1. regular Si atom (as a self-trapping site) near the interface of HfO2/SiO2 on Si(110), 0.9 Å into the amorphous SiO2 from interface 2, the first interface of SiO2 with HfO2, at a site bonded to 4 O, Fermi level at the VBM of Si: HSE06 hybrid DFT (remark: one site in one model; not checked against measurements) ΔEf for charge 0 relative to the neutral site as built 0.00 eV
2. regular silicon-silicon bond near the interface of SiO₂ on Si₀.₅Ge₀.₅(001) biaxially strained to match silicon, 1.5 Å into the Si0.5Ge0.5 from interface 1, at a site bonded to 1 Ge + 1 O + 2 Si, Fermi level at the VBM of Si0.5Ge0.5: HSE06 hybrid DFT (remark: one site in one model; not checked against measurements) ΔEf for charge +2 relative to the neutral site as built 2.16 eV, ΔEf for charge 0 relative to the neutral site as built 0.00 eV, ΔEf for charge -1 relative to the neutral site as built 0.86 eV
3. regular near-interface Ge-Ge bond in a nitrided-GeO₂/Ge(001) stack, 0.1 Å into the amorphous GeO2 from interface 2, at a site bonded to 3 Ge + 1 O, Fermi level at the VBM of Ge: HSE06 hybrid DFT (remark: one site in one model; not checked against measurements) ΔEf for charge 0 relative to the neutral site as built 0.00 eV, ΔEf for charge -2 relative to the neutral site as built 2.51 eV